DFT results

Ga2O3 [C2/m], Au migration by the interstitial mechanism, β-phase, charge +1 / HSE06 / E_m along [0 1 0]: 0.69 eV